clean W(110), (tert-butylimido)tris(dimethylamido)tantalum adsorbed on a full inhibitor layer of aniline (bound by aniline → C6H6N* + ½ H2; 2.0 per nm²), less one molecule per cell,, surface cell area 1.48 nm² by transition-state theory on rev-vdW-DF2//r2SCAN+rVV10 (remark: not checked against measurements; with estimated vibrations) → Arrhenius E_des for intact molecular desorption at 250 °C 2.04 eV, log10 of the molecular desorption rate constant in s⁻¹ at 150 °C -0.5, log10 of the molecular desorption rate constant in s⁻¹ at 250 °C 4.2, log10 of the molecular desorption rate constant in s⁻¹ at 350 °C 7.3
a-SiO2 with a surface OH coverage of 4.1 per nm², (cyclopentadienyl)trimethoxohafnium adsorbed, surface cell area 1.45 nm² by transition-state theory on ωB97M-V//r2SCAN+rVV10 (remark: not checked against measurements; one patch of a glass that a learned potential made; the slab has a lower form) → Arrhenius E_des for intact molecular desorption at 250 °C 1.34 eV, log10 of the molecular desorption rate constant in s⁻¹ at 150 °C 6.1, log10 of the molecular desorption rate constant in s⁻¹ at 250 °C 9.2, log10 of the molecular desorption rate constant in s⁻¹ at 350 °C 11.2, log10 of the molecular desorption rate constant in s⁻¹ at 450 °C 12.7
clean Pt(111), (dimethylamino)trimethylsilane adsorbed, surface cell area 1.07 nm² by transition-state theory on rev-vdW-DF2//r2SCAN+rVV10 (remark: this method missed its lab check on desorption; its electronic state is in doubt) → Arrhenius E_des for intact molecular desorption at 250 °C 1.14 eV, log10 of the molecular desorption rate constant in s⁻¹ at 150 °C 5.1, log10 of the molecular desorption rate constant in s⁻¹ at 250 °C 7.7, log10 of the molecular desorption rate constant in s⁻¹ at 350 °C 9.4, log10 of the molecular desorption rate constant in s⁻¹ at 450 °C 10.7
clean Ru(0001), MoO2Cl2 adsorbed, surface cell area 1.01 nm² by transition-state theory on r2SCAN+rVV10 (remark: the adsorbed molecule has a nearly broken bond) → Arrhenius E_des for intact molecular desorption at 250 °C 3.57 eV, log10(A_des / s⁻¹) for molecular desorption at 250 °C 17.8, log10 of the molecular desorption rate constant in s⁻¹ at 150 °C -24.7, log10 of the molecular desorption rate constant in s⁻¹ at 250 °C -16.5, log10 of the molecular desorption rate constant in s⁻¹ at 350 °C -11.0, log10 of the molecular desorption rate constant in s⁻¹ at 450 °C -7.1
clean Mo(110), HfCl4 adsorbed on a full inhibitor layer of acetylacetone (enol) (bound by Hacac → C5H7O2* + ½ H2; 3.3 per nm²), surface cell area 1.54 nm² by transition-state theory on r2SCAN+rVV10 (remark: not checked against measurements; with estimated vibrations) → Arrhenius E_des for intact molecular desorption at 250 °C 0.39 eV, log10(A_des / s⁻¹) for molecular desorption at 250 °C 16.5, log10 of the molecular desorption rate constant in s⁻¹ at 150 °C 11.8, log10 of the molecular desorption rate constant in s⁻¹ at 250 °C 12.7
amorphous Si3N4 surface with 4.3 NH2 nm⁻² and 4.3 NH nm⁻², WCl5 adsorbed, surface cell area 1.16 nm² by transition-state theory on HSE06-D3(BJ)//r2SCAN+rVV10 (remark: not checked against measurements; includes a surface proton's move; one patch of a glass that a learned potential made; the slab has a lower form) → Arrhenius E_des for intact molecular desorption at 250 °C 2.52 eV, log10 of the molecular desorption rate constant in s⁻¹ at 150 °C -11.2, log10 of the molecular desorption rate constant in s⁻¹ at 250 °C -5.4, log10 of the molecular desorption rate constant in s⁻¹ at 350 °C -1.6, log10 of the molecular desorption rate constant in s⁻¹ at 450 °C 1.2
a-HfO2 with a surface OH coverage of 6.7 per nm², dichlorobis(cyclopentadienyl)hafnium adsorbed on a full inhibitor layer of butanethiol (bound by BuSH + OH* → C4H9S* + H2O; 3.3 per nm²), less one molecule per cell,, surface cell area 1.19 nm² by transition-state theory on r2SCAN+rVV10 (remark: not checked against measurements; one patch of a glass that a learned potential made; with estimated vibrations) → Arrhenius E_des for intact molecular desorption at 250 °C 0.72 eV, log10(A_des / s⁻¹) for molecular desorption at 250 °C 17.6, log10 of the molecular desorption rate constant in s⁻¹ at 150 °C 9.0, log10 of the molecular desorption rate constant in s⁻¹ at 250 °C 10.7, log10 of the molecular desorption rate constant in s⁻¹ at 350 °C 11.8
a-Al2O3 with a surface OH coverage of 7.2 per nm², bis(ethylcyclopentadienyl)ruthenium adsorbed on a full inhibitor layer of acetylacetone (enol) (bound by Hacac + OH* → C5H7O2* + H2O; 3.6 per nm²), less one molecule per cell,, surface cell area 1.11 nm² by transition-state theory on r2SCAN+rVV10 (remark: not checked against measurements; one patch of a glass that a learned potential made; the slab has a lower form; with estimated vibrations) → Arrhenius E_des for intact molecular desorption at 250 °C 0.64 eV, log10(A_des / s⁻¹) for molecular desorption at 250 °C 18.2, log10 of the molecular desorption rate constant in s⁻¹ at 150 °C 10.5, log10 of the molecular desorption rate constant in s⁻¹ at 250 °C 12.0, log10 of the molecular desorption rate constant in s⁻¹ at 350 °C 13.0
clean Cu(111), 1,3-dimethylimidazol-2-ylidene adsorbed, surface cell area 0.88 nm² by transition-state theory on optB88-vdW//r2SCAN+rVV10 (remark: not checked against measurements) → Arrhenius E_des for intact molecular desorption at 250 °C 1.45 eV, log10 of the molecular desorption rate constant in s⁻¹ at 150 °C 0.0, log10 of the molecular desorption rate constant in s⁻¹ at 250 °C 3.3, log10 of the molecular desorption rate constant in s⁻¹ at 350 °C 5.5, log10 of the molecular desorption rate constant in s⁻¹ at 450 °C 7.1
wurtzite CoO(0001) with 5.7 bridging OH per nm² (a model of cobalt's native oxide), HfCl4 adsorbed on a full inhibitor layer of acetic acid (bound by AcOH + OH* → C2H3O2* + H2O; 5.7 per nm²), less one molecule per cell,, 1.40 nm² cell by transition-state theory on optB88-vdW//r2SCAN+rVV10 (remark: not checked against measurements; this method nearly closes the oxide's gap; with estimated vibrations) → Arrhenius E_des for intact molecular desorption at 250 °C 2.02 eV, log10 of the molecular desorption rate constant in s⁻¹ at 150 °C -6.1, log10 of the molecular desorption rate constant in s⁻¹ at 250 °C -1.5, log10 of the molecular desorption rate constant in s⁻¹ at 350 °C 1.6
amorphous MoO3 with an OH density of 4.1 nm⁻², as a model of native Mo oxide, tetrakis(dimethylamido)hafnium adsorbed on a full inhibitor layer of ethanol (bound by EtOH + OH* → C2H5O* + H2O; 3.4 per nm²), surface cell area 1.46 nm² by transition-state theory on r2SCAN+rVV10 (remark: not checked against measurements; one patch of a glass that a learned potential made; with estimated vibrations) → Arrhenius E_des for intact molecular desorption at 250 °C 1.75 eV, log10(A_des / s⁻¹) for molecular desorption at 250 °C 20.4, log10 of the molecular desorption rate constant in s⁻¹ at 150 °C -0.5, log10 of the molecular desorption rate constant in s⁻¹ at 250 °C 3.6, log10 of the molecular desorption rate constant in s⁻¹ at 350 °C 6.3
amorphous TiO2 with 4.1 OH per nm², butanethiol adsorbed, 1.46 nm² cell by transition-state theory on r2SCAN+rVV10 (remark: not checked against measurements; one patch of a glass that a learned potential made) → Arrhenius E_des for intact molecular desorption at 250 °C 1.00 eV, log10(A_des / s⁻¹) for molecular desorption at 250 °C 17.6, log10 of the molecular desorption rate constant in s⁻¹ at 150 °C 5.7, log10 of the molecular desorption rate constant in s⁻¹ at 250 °C 8.0, log10 of the molecular desorption rate constant in s⁻¹ at 350 °C 9.5, log10 of the molecular desorption rate constant in s⁻¹ at 450 °C 10.6
Cu2O(100) with 5.6 bridging OH per nm² (a model of copper's native oxide), tricarbonyl(trimethylenemethane)ruthenium adsorbed on a full inhibitor layer of 3-hexyne (bound by hexyne + H* → C6H11*; 2.8 per nm²), less one molecule per cell,, 1.43 nm² cell by transition-state theory on r2SCAN+rVV10 (remark: not checked against measurements; with estimated vibrations) → Arrhenius E_des for intact molecular desorption at 250 °C 0.72 eV, log10(A_des / s⁻¹) for molecular desorption at 250 °C 17.6, log10 of the molecular desorption rate constant in s⁻¹ at 150 °C 9.0, log10 of the molecular desorption rate constant in s⁻¹ at 250 °C 10.6, log10 of the molecular desorption rate constant in s⁻¹ at 350 °C 11.7
pristine (100) surface of TiN, MoOF4 adsorbed on a full inhibitor layer of bis(dimethylamino)dimethylsilane (bound by SiMe2(NMe2)2 → SiC4H12N* + C2H6N*; 1.1 per nm²), surface cell area 1.78 nm² by transition-state theory on optB88-vdW//r2SCAN+rVV10 (remark: not checked against measurements; its electronic state is in doubt; with estimated vibrations) → Arrhenius E_des for intact molecular desorption at 400 °C 4.44 eV, log10 of the molecular desorption rate constant in s⁻¹ at 250 °C -24.5, log10 of the molecular desorption rate constant in s⁻¹ at 400 °C -14.9, log10 of the molecular desorption rate constant in s⁻¹ at 550 °C -8.8